BaCo2Al9 in P6/mmm | r2SCAN | heat of formation -0.42 eV per atom
GdRuSi in No. 129 | r2SCAN | heat of formation -0.85 eV per atom
ScTiAs$_{2}$ in No. 166 | r2SCAN | heat of formation -1.27 eV per atom
SrCu$_{2}$Ga$_{3}$ in No. 191 | r2SCAN | heat of formation -0.33 eV per atom
Cs$_{2}$FeTiS$_{4}$ in No. 70 | r²SCAN+rVV10 | heat of formation -1.40 eV per atom
MgPb$_{2}$As$_{2}$ in No. 36 | r²SCAN+rVV10 | heat of formation -0.28 eV per atom
Sr$_{8}$Ag$_{2}$In in No. 12 | r2SCAN | heat of formation -0.15 eV per atom
Gd$_{4}$SiS$_{3}$ in No. 139 | r2SCAN | heat of formation -1.96 eV per atom
Y$_{4}$SiTe$_{3}$ in No. 13 | r²SCAN+rVV10 | heat of formation -1.50 eV per atom
Sr$_{2}$Pb in No. 62 | r2SCAN | heat of formation -0.72 eV per atom
MgTi$_{8}$O$_{16}$ in No. 1 | r²SCAN+U | heat of formation -3.21 eV per atom
Ba$_{4}$P$_{2}$I in No. 166 | r²SCAN+rVV10 | heat of formation -1.41 eV per atom
Ba2CdAsP in Cmc21 | r²SCAN+rVV10 | heat of formation -1.12 eV per atom
L10 TiGa | r2SCAN | heat of formation -0.53 eV per atom
Zn2NCl in I-42d | r2SCAN | heat of formation -0.63 eV per atom
NaLiAg$_{2}$Cl$_{6}$ in No. 15 | r²SCAN+rVV10 | heat of formation -1.12 eV per atom
BaMnSnSe4 in Fdd2 | r²SCAN+rVV10 | heat of formation -1.18 eV per atom
Ac$_{2}$O$_{2}$(CO$_{3}$) in No. 63 | r2SCAN | heat of formation -3.01 eV per atom
LiRa2ReO6 in Fm-3m | r2SCAN | heat of formation -2.52 eV per atom
K$_{2}$PbAs$_{2}$O$_{7}$ in No. 155 | r2SCAN | heat of formation -1.58 eV per atom
BaCu6Ge2S8 in Pbcm | r2SCAN | heat of formation -0.63 eV per atom
Sr$_{4}$NiTaO$_{8}$ in No. 65 | r²SCAN+U | heat of formation -2.90 eV per atom
YSbTe in No. 62 | r²SCAN+rVV10 | heat of formation -1.28 eV per atom
Na$_{2}$AuSbCl$_{6}$ in No. 1 | r²SCAN+rVV10 | heat of formation -1.30 eV per atom
Hf$_{3}$Zr$_{3}$FeBi$_{2}$ in No. 189 | r2SCAN | heat of formation -0.32 eV per atom
Rb$_{2}$CoH$_{5}$ in No. 123 | r2SCAN | heat of formation -0.18 eV per atom
Ti3Ir4Al in Pmma | r2SCAN | heat of formation -0.95 eV per atom
Y$_{2}$Ag$_{3}$Ga in No. 25 | r2SCAN | heat of formation -0.40 eV per atom
FeC$_{6}$N$_{6}$H$_{4}$ in No. 14 | r²SCAN+rVV10 | heat of formation 0.22 eV per atom
delafossite AuAlO$_{2}$ in No. 166 | r2SCAN | heat of formation -2.08 eV per atom
Y4RuAu3 in P4/mmm | r2SCAN | heat of formation -0.78 eV per atom
YCu2ZnGa in Imm2 | r2SCAN | heat of formation -0.34 eV per atom